First-principles data

Crystal & Symmetry & Case & Theory & Result \\
\hline
ordered Cd$_{0.75}$Zn$_{0.25}$O & Pmn2$_{1}$ & (110) surface, Cd termination above O and Cd, from the bulk band edges & DFT-HSE06 & electron affinity 5.01 eV \\
2H-molybdenum disulphide & - & selenium replacing sulfur complexed with rhenium replacing molybdenum & DFT-r2SCAN & relative energy of the most stable configuration found at 3.98 Å separation (q = +1, closest pair set to zero) 0.01 eV; relative energy of the most stable configuration found at 4.61 Å separation (q = +1, closest pair set to zero) 0.05 eV; relative energy of the most stable configuration found at 5.08 Å separation (q = +1, closest pair set to zero) 0.01 eV \\